AlN, nearest-neighbor Mg_Al–Ga_Al pair, charge 0, spin 1/2, about Cs symmetry, nucleus: Al with 4 N at 1.87 to 1.90 Å, 1.9 Å from the atom with the most spin, mean of 2 alike / r2SCAN on HSE06 geometries / quadrupole coupling eQVzz/h of ²⁷Al: 4.85 MHz / net spin on the atom (in its Voronoi cell): -0.004 electrons
α-Al2O3, point defect Hg_Al, charge +1, spin 1, about C3 symmetry, nucleus: Al with 6 O at 1.82 to 1.97 Å, 2.9 Å from the atom with the most spin, mean of 3 alike / PBEsol on HSE06 geometries / quadrupole coupling eQVzz/h of ²⁷Al: -2.80 MHz / net spin on the atom (in its Voronoi cell): -0.003 electrons